Simulation summary

We ran B3LYP-D4/C-PCM on the first transition state in the aqueous cleavage of the Si-O bond of Si(CH3)(OH)2-OSiH3 (a cluster model of a low-k organosilicate) by HF with acetic acid (3 further explicit waters, etchant at 1 mol/L, its parts already together, associative path; at this point: Si-F forms) and found that its silicon–oxygen separation along the bond to the leaving group is 1.704 Å, its modulus of the imaginary frequency ωi is 136 1/cm, its forming Si–F bond distance is 2.208 Å and its angle θ between the incipient bond and the bond to the leaving group (LG) is 174 deg. When the first transition state in the aqueous cleavage of the Si-O bond of SiH(SiH3)2-OH (a cluster model of silicon) by F⁻ (3 further explicit waters, etchant at 1 mol/L, associative path; at this point: Si-F forms) is calculated with B3LYP-D4/C-PCM, the silicon–oxygen separation along the bond to the leaving group is 1.703 Å, the modulus of the imaginary frequency ωi is 103 1/cm, the forming Si–F bond distance is 2.155 Å and the angle θ between the incipient bond and the bond to the leaving group (LG) is 81 deg. We ran ωB97X-D3(BJ) on the gas-phase protolysis Si(CH3)3(N(CH3)2) + HCOOH → Si(CH3)3(OCHO) + HN(CH3)2 and found that its r_Si–O (new bond in product 1) is 1.72 Å, its Mayer bond index for the Si-O bond formed in the first product is 0.98, its Hirshfeld stockholder charge on the first product's silicon atom is 0.45 e, its H-N bond length in the second product (bond formed by the reaction) is 1.01 Å and its Mayer bond order (MBO) of the newly formed H–N bond in the second product is 0.98. We ran B3LYP-D4/C-PCM on the first transition state in the aqueous cleavage of the Si-O bond of Si(C3H7)(OH)2-OSiH3 (a cluster model of a low-k film or a silane's monolayer) by OH⁻ (3 further explicit waters, etchant at 1 mol/L, associative path; at this point: Si-O forms) and found that its silicon–oxygen separation along the bond to the leaving group is 1.700 Å, its modulus of the imaginary frequency ωi is 177 1/cm, its forming Si–O bond distance is 2.339 Å and its angle θ between the incipient bond and the bond to the leaving group (LG) is 173 deg. When the intermediate of the aqueous Si(OH)3-OSiH3 + OH⁻ reaction (Si–O cleavage, SiO2 cluster model) (2 further explicit waters, etchant at 1 mol/L, associative path; at this point: adduct) is calculated with B3LYP-D4/C-PCM, the silicon–oxygen separation along the bond to the leaving group is 1.775 Å. When the transition state in the aqueous cleavage of the Si-O bond of Si(CH3)3-OSiH3 (a cluster model of a low-k organosilicate) by H2SO4 (3 further explicit waters, etchant at 1 mol/L, its parts already together, direct path with no adduct; at this point: Si-O forms, Si-O breaks and 2 H transfers) is calculated with B3LYP-D4/C-PCM, the silicon–oxygen separation along the bond to the leaving group is 1.996 Å, the modulus of the imaginary frequency ωi is 106 1/cm, the forming Si–O bond distance is 2.145 Å and the angle θ between the incipient bond and the bond to the leaving group (LG) is 178 deg. We ran B3LYP-D4/C-PCM on the second intermediate in the aqueous cleavage of the Si-O bond of SiF3-OB(OH)3⁻ (a cluster model of borosilicate glass) by HF (3 further explicit waters, etchant at 1 mol/L, associative path; at this point: adduct) and found that its silicon–oxygen separation along the bond to the leaving group is 1.696 Å. When the third transition state in the aqueous cleavage of the Si-O bond of Si(OSiH3)2F-OSiH3 (a cluster model of SiO2) by H3PO4 with H3O⁺ (3 further explicit waters, etchant at 1 mol/L, its parts already together, associative path; at this point: Si-O breaks) is calculated with B3LYP-D4/C-PCM, the silicon–oxygen separation along the bond to the leaving group is 2.231 Å and the modulus of the imaginary frequency ωi is 92 1/cm. When the second transition state in the aqueous cleavage of the Si-O bond of Si(CH3)(OH)2-OSiH3 (a cluster model of a low-k organosilicate) by F⁻ with NH4⁺ (3 further explicit waters, etchant at 1 mol/L, its parts already together, associative path; at this point: Si-O breaks) is calculated with B3LYP-D4/C-PCM, the silicon–oxygen separation along the bond to the leaving group is 2.284 Å and the modulus of the imaginary frequency ωi is 176 1/cm. When the Si(OH)3-OSiH3 cluster model of SiO2 at the second transition state of Si–O bond hydrolysis by liquid water (6 further explicit waters, in pure water, associative path; at this point: H transfer) is calculated with B3LYP-D4/C-PCM, the silicon–oxygen separation along the bond to the leaving group is 1.882 Å and the modulus of the imaginary frequency ωi is 552 1/cm. We ran ωB97X-D3(BJ) on the transition state of the gas-phase reaction Si(OCH3)3(CH2CH2CH3) + Si(OH)3(Si(OH)3) → Si(OCH3)2(Si(OH)3)(CH2CH2CH3) + Si(OH)3(OCH3) (singlet path; second reactant: a molecular model of an oxygen vacancy, which is an Si-Si bond; surface modeled: silica) and found that its bond-breaking Si···O distance is 1.75 Å, its Mayer bond order of the breaking Si–O bond is 0.77, its breaking Si–Si bond length is 2.80 Å, its Mayer bond index of the cleaving Si–Si bond is 0.47, its Si–Si distance of the bond being formed is 2.78 Å and its Mayer bond order (MBO) of the Si–Si bond being formed is 0.49. We ran B3LYP-D4/C-PCM on the fourth transition state in the aqueous cleavage of the Si-O bond of SiF3-OSi(CH3)3 (a cluster model of a silylated oxide or low-k film) by water (helped by H3PO4) (3 further explicit waters, etchant at 1 mol/L, associative path; at this point: Si-O breaks) and found that its silicon–oxygen separation along the bond to the leaving group is 2.177 Å and its modulus of the imaginary frequency ωi is 144 1/cm. When the third intermediate in the aqueous cleavage of the Si-O bond of SiF3-OSiH3 (a cluster model of SiO2) by OH⁻ (3 further explicit waters, etchant at 1 mol/L, associative path; at this point: adduct) is calculated with B3LYP-D4/C-PCM, the silicon–oxygen separation along the bond to the leaving group is 2.018 Å. When the second intermediate in the aqueous cleavage of the Si-O bond of Si(OH)2F-OSi(OH)3 (a cluster model of SiO2) by water (helped by F⁻) (3 further explicit waters, etchant at 1 mol/L, associative path; at this point: adduct) is calculated with B3LYP-D4/C-PCM, the silicon–oxygen separation along the bond to the leaving group is 1.657 Å. We ran B3LYP-D4/C-PCM on the first intermediate in the aqueous cleavage of the Si-O bond of SiF3-OSi(OH)3 (a cluster model of SiO2) by water (helped by H3PO4) (3 further explicit waters, etchant at 1 mol/L, associative path; at this point: adduct) and found that its silicon–oxygen separation along the bond to the leaving group is 1.620 Å. When the third transition state in the aqueous cleavage of the Si-O bond of SiF3-OSiH3 (a cluster model of SiO2) by water (3 further explicit waters, in pure water, associative path; at this point: Si-O breaks and H transfer) is calculated with B3LYP-D4/C-PCM, the silicon–oxygen separation along the bond to the leaving group is 2.507 Å and the modulus of the imaginary frequency ωi is 87 1/cm. We ran B3LYP-D4/C-PCM on the second transition state in the aqueous cleavage of the Si-O bond of Si(OSiH3)2(OH)-OSiH3 (a cluster model of SiO2) by acetic acid (3 further explicit waters, etchant at 1 mol/L, associative path; at this point: H transfer) and found that its silicon–oxygen separation along the bond to the leaving group is 1.809 Å and its modulus of the imaginary frequency ωi is 517 1/cm. When the transition state in the aqueous cleavage of the Si-O bond of Si(CH3)2-O in the ring Si(CH3)2O(SiH2O)2 (a cluster model of a low-k organosilicate) by water (3 further explicit waters, in pure water, direct path with no adduct; at this point: Si-O forms, Si-O breaks and 4 H transfers) is calculated with B3LYP-D4/C-PCM, the silicon–oxygen separation along the bond to the leaving group is 2.753 Å, the modulus of the imaginary frequency ωi is 119 1/cm, the forming Si–O bond distance is 1.804 Å and the angle θ between the incipient bond and the bond to the leaving group (LG) is 170 deg. When the first intermediate in the aqueous cleavage of the Si-O bond of Si(OH)F2-OSiH3 (a cluster model of SiO2) by HF with acetic acid (3 further explicit waters, etchant at 1 mol/L, its parts already together, associative path; at this point: adduct) is calculated with B3LYP-D4/C-PCM, the silicon–oxygen separation along the bond to the leaving group is 1.662 Å. We ran B3LYP-D4/C-PCM on transition state 2 of the SiF3-OSi(OH)3 + OH⁻ reaction in aqueous solution (Si–O scission, cluster model of SiO2) (3 further explicit waters, etchant at 1 mol/L, associative path; at this point: Si-O forms) and found that its silicon–oxygen separation along the bond to the leaving group is 1.695 Å, its modulus of the imaginary frequency ωi is 34 1/cm, its forming Si–O bond distance is 2.730 Å and its angle θ between the incipient bond and the bond to the leaving group (LG) is 84 deg. We ran B3LYP-D4/C-PCM on the second transition state in the aqueous cleavage of the Si-O bond of Si(CH3)(OH)2-OSiH3 (a cluster model of a low-k organosilicate) by NH3 (3 further explicit waters, etchant at 1 mol/L, associative path; at this point: Si-O breaks) and found that its silicon–oxygen separation along the bond to the leaving group is 2.648 Å and its modulus of the imaginary frequency ωi is 102 1/cm. When the product complex of the vapor-phase ligand redistribution Si(OCH3)4 + Al(CH3)3 → Si(CH3)(OCH3)3 + Al(CH3O)(CH3)2 (spin-zero state) is calculated with ωB97X-D3(BJ), the silicon–oxygen distance for the bond that the reaction cleaves is 2.77 Å, the MBO(Si–O) for the bond broken during the reaction is 0.07, the aluminum–carbon distance for the bond that the reaction cleaves is 3.75 Å, the MBO(Al–C) for the bond broken during the reaction is 0.00, the d(Si–C) for the bond formed by the reaction is 1.85 Å and the Si–C Mayer BO (bond made in the reaction) is 1.19. We ran B3LYP-D4/C-PCM on the intermediate in the aqueous cleavage of the Si-O bond of C6H18O3Si3 (SMILES C[Si]1(C)O[Si](C)(C)[O:2][Si:1](C)(C)O1, between its mapped atoms) by OH⁻ (3 further explicit waters, etchant at 1 mol/L, associative path; at this point: adduct) and found that its silicon–oxygen separation along the bond to the leaving group is 1.880 Å. When the first transition state in the aqueous cleavage of the Si-O bond of Si(OH)3-OTi(OH)3 (a cluster model of a silicate of Ti) by OH⁻ (3 further explicit waters, etchant at 1 mol/L, associative path; at this point: Si-O forms and 2 H transfers) is calculated with B3LYP-D4/C-PCM, the silicon–oxygen separation along the bond to the leaving group is 1.670 Å, the modulus of the imaginary frequency ωi is 496 1/cm, the forming Si–O bond distance is 1.797 Å and the angle θ between the incipient bond and the bond to the leaving group (LG) is 94 deg.